First-principles data

| Crystal | Space group | System | Method | Result |
|---|---|---|---|---|
| Mo6 Nb1 Ta5 | Immm | lattice fixed to that of NbW5Mo6 | r2SCAN meta-GGA | density of states within about 0.4 eV of the Fermi level 0.657 states/eV per atom |
| O1 Sr2 Te1 | P4/nmm | at p = 4 GPa | MGGAC | onset of strong absorption (10 per μm) 3.790 eV; reflectance at 589 nm 14.54 %; refractive index at 589 nm 2.233; extinction coefficient at 589 nm 0.000; refractive index at 193 nm 2.428; extinction coefficient at 193 nm 1.157 |